La3PS2 [P-3m1, trigonal] by r2SCAN+rVV10 -> interband ε2 (3 eV) 4.2, interband ε2 (5 eV) 5.2
La2PdCu4Ga3 [P-4m2, tetragonal] by r2SCAN -> interband ε2 (0.5 eV) 104, interband ε2 (0.75 eV) 53, interband ε2 (1 eV) 30, interband ε2 (1.25 eV) 25, interband ε2 (1.5 eV) 19, interband ε2 (2 eV) 14